DFT results

[RPBE//rev-vdW-DF2] CH₃C(N)NC(CH₂)CH₂O* + O* → CH₃C(N)NC(CH₂)CHO* + OH* on Cu(111): activation barrier from the separately adsorbed reactants = 1.15 eV
[r2SCAN + a Boltzmann-Landauer line model] polycrystalline fcc Au interconnect line with no liner, AR = 2 (depth/width), T = 295 K, fully diffuse walls (p = 0), grain size equal to line width (remark: not checked against measurements; some of the line model's inputs missed their lab checks; the comparison may favor copper; the functionals differ widely on the bulk resistivity; the grain boundaries' resistance may not be converged; the grain boundaries' resistance may depend on the cell): ratio of its resistance to that of a Cu line with a 1 nm liner (10 nm wide trench) = 0.899, ratio of its resistance to that of a Cu line with a 1 nm liner (20 nm wide trench) = 1.17, ratio of its resistance to that of a Cu line with a 1 nm liner (50 nm wide trench) = 1.41